DFT results

When one Hf atom on free-standing monolayer 1H-MoSe2 with one Mo vacancy (where it lands, in a periodic sheet of 80 atoms) is calculated with r²SCAN+rVV10, the highest filled level relative to the vacuum (on the atom's side) is -4.46 eV and the lowest empty level relative to the vacuum (on the atom's side) is -4.17 eV.

When an In atom (neighbours O at 2.13, 2.14, 2.19, 2.19, 2.27 and 2.37 Å; nearest metal Zn at 2.87 Å; 4.28 Å from the defect) at an O vacancy (charge +1; the missing O was bonded to 1 In and 2 Zn; nearest metals Zn at 1.8 Å, In at 2.0 Å, Zn at 2.3 Å, Zn at 3.4 Å and Zn at 3.5 Å) in a-InZnO (In:Zn = 1:1) is calculated with LAK on r²SCAN geometries (remark: not checked against measurements; a learned potential made the glass; the isotropic part lacks core polarization; this form is never the stable one in HSE06), the isotropic ¹¹⁵In hyperfine coupling is -26.9 MHz, the principal ¹¹⁵In hyperfine value (smallest in size) is -26.4 MHz, the principal ¹¹⁵In hyperfine value (middle in size) is -27.0 MHz and the principal ¹¹⁵In hyperfine value (largest in size) is -27.3 MHz.

We ran HSE06-D3(BJ)//r²SCAN+rVV10 on the reaction O-H* + Hf(MeCp)2Me(OMe) → O-Hf(MeCp)2Me* + MeOH (Hf(MeCp)2Me(OMe) = methoxo(methyl)bis(methylcyclopentadienyl)hafnium) on amorphous TiO2 with 4.1 OH per nm² (1.46 nm² cell) (remark: r2SCAN+rVV10 missed its lab check on barriers; one patch of a glass that a learned potential made) and found that its activation barrier (from the adsorbed state) is 0.48 eV and its transition-state energy (relative to the separated reactants) is -1.32 eV.

We ran GGA-PBEsol on S incorporated on an interfacial Al lattice site in a commensurate RuAl(110)/Ti(0001) heterostructure (one solute atom per 1.26 nm², with Ti strained -2.2% and -4.2% to fit a 10:18 surface-cell match at 5.3° rotation) (remark: not checked against measurements; an idealized interface, with no sites tried inside the Ti) and found that its segregation energy from a substitutional site in bulk RuAl (negative if bound) (most stable site) is -0.42 eV.

When Ta,N-codoped polar orthorhombic ZrO2 (Pca2₁) with Ta on 12.5% of cation sites and N on 6.25% of anion sites (fully relaxed at zero stress, one Zr28Ta4O60N4 special quasirandom structure, uniform switching path that exchanges the polar and spacer layers) is calculated with GGA-PBEsol (remark: not checked against measurements), the energy of the reversed state relative to the start, with the dopants left in place is 35.4 meV per formula unit and the spontaneous polarization (half the charge switched along c) is 56.5 μC/cm².

We ran LAK on r²SCAN geometries on an O atom (bonded to 4 In; 3.39 Å from the defect) (the higher in coupling of 2 such) at an O vacancy (charge 0; the missing O was bonded to 3 In; nearest metals In at 1.7 Å, In at 2.1 Å, In at 2.1 Å, In at 3.1 Å and In at 3.6 Å) in amorphous phase of In-Ga-Zn-O with 10:1:1 cation stoichiometry (remark: such values missed their lab check; a learned potential made the glass; the sign means little, as η is near 1) and found that its quadrupole coupling C_Q of ¹⁷O is 1.69 MHz.

When dissociative attachment of a free electron to an isolated BiF molecule producing Bi and F⁻ is calculated with B2GP-PLYP-D3(BJ)//ωB97X-D3(BJ) (remark: not checked against measurements), the thermochemical threshold energy at 0 K is 0.56 eV.

We ran transition-state theory on ωB97M-V//PBE0-D3(BJ) with Lindemann falloff on the gas-phase reaction Zn(C2H5)Br → ZnHBr + C2H4 (remark: this method missed its lab check on main-group rates) and found that its log10 of the rate constant in s⁻¹ (300 °C, in 100 Pa of N2) is -6.7.

When brookite-phase TiO2 with 4 of the Ti sites in 8 formula units occupied by Si (a single unstressed quasi-random cell) is calculated with HSE06 on r²SCAN+rVV10 geometries (remark: the same calculation in r2SCAN+rVV10 missed its lab check; these methods wrongly put other TiO2 phases below rutile; the brookite cell's phonons weren't tested), the energy relative to the rutile phase is -7.3 meV per formula unit.

We ran HSE06 on nitrogen substituting for oxygen in amorphous indium gallium zinc oxide (In:Ga:Zn = 2:3:1) (at an O site with original bond lengths of 1.84 and 1.87 Å (Ga–O) and 2.07 Å (In–O)) (remark: a learned potential made the glass; not checked against measurements, and a related check on crystals missed; the RPA puts such levels lower in energy; one site in one model) and found that its transition level below conduction band (+1/-1) is 1.36 eV.

When wurtzite-structure ZnO with 33.3% of its cation sites occupied by Mg ((0001) thin film under -2% biaxial strain, one quasirandom Zn32Mg16O48 supercell) is calculated with r²SCAN+rVV10 (remark: not checked against measurements), the lattice constant a is 3.174 Å and the lattice constant c is 5.266 Å.

When the initial uptake of Si2Cl6 with no inhibitor on Si(100)-(2×1):H with one H per dimer atom versus amorphous SiO2 with 4.1 OH nm⁻² (precursor pressure of 10 Pa) is calculated with transition-state theory on optB88-vdW//r²SCAN+rVV10 (no better than guessing on published processes) (remark: r2SCAN+rVV10 missed its lab check on sticking probabilities; first steps on ideal surfaces, not a film's selectivity; one patch of a glass that a learned potential made; the limits are for a further step that takes 1 s or no time; the slab has a lower form; this approach missed its lab check on selectivity; uptake on SiO2 may be too low), the lower limit of log10 of the uptake rate on H-terminated Si over that on SiO2 (250 °C) is -10.8, the lower limit of log10 of the uptake rate on H-terminated Si over that on SiO2 (400 °C) is -8.2, the lower limit of log10 of the uptake rate on H-terminated Si over that on SiO2 (550 °C) is -6.5, the upper limit of log10 of the uptake rate on H-terminated Si over that on SiO2 (250 °C) is -7.5, the upper limit of log10 of the uptake rate on H-terminated Si over that on SiO2 (400 °C) is -5.6 and the upper limit of log10 of the uptake rate on H-terminated Si over that on SiO2 (550 °C) is -4.4.

When the reaction PH3(g) → PH2* + H* (dissociative adsorption; PH2 goes to the Ge rest atom and H to the Ge adatom) at an adatom and the nearest rest atom (bare Ge and bare Ge) on clean Ge(111)-2×2 adatom surface (cell cross-section 1.66 nm² parallel to the surface) is calculated with r²SCAN+rVV10 (remark: this method missed its lab check on barriers), the activation barrier (from the adsorbed state) is 0.28 eV, the transition-state energy (relative to the separated reactants) is 0.04 eV, the reverse barrier is 0.99 eV and the overall barrier (largest rise from any state to a later one) is 0.28 eV.

We ran HSE06 on r²SCAN geometries on a Zn atom (bonded to 4 O at 1.90 to 2.13 Å) in amorphous phase of In-Ga-Zn-O with 2:2:1 cation stoichiometry (pristine structure from quench run 5) (remark: such values missed their lab check; a learned potential made the glass) and found that its quadrupole coupling C_Q of ⁶⁷Zn is -36.2 MHz.

We ran rev-vdW-DF2 on CHNH* → CNH* + H* on Al/Ni-terminated NiAl(110) and found that its C-H distance in the transition state (breaking bond) is 1.54 Å, its magnitude of the transition state's imaginary frequency (rigid slab) is 744 cm-1, its net Bader charge on the adsorbate in the transition state is -1.44 e and its zero-point correction to the forward barrier is -0.15 eV.

When sphalerite-structure AlN substituted with oxygen on 12.5% of the anion sites and compensating metal vacancies on 4.17% of the cation sites (unstrained Al46N42O6 supercell) is calculated with r²SCAN+rVV10 (remark: not checked against measurements), the lattice constant a is 4.357 Å.